Calculations on La2Sc4P2S (Cm) with MACE-MPA-0 (machine-learned potential) yield a lowest optical phonon at the zone centre (negative if imaginary) of 65.69 cm⁻¹.

With PET-MAD-S 1.6 (machine-learned potential), we obtain for Hg2SnS2Te (#139) (at a pressure of 1.5 GPa) a volume of 24.5 Å³/atom.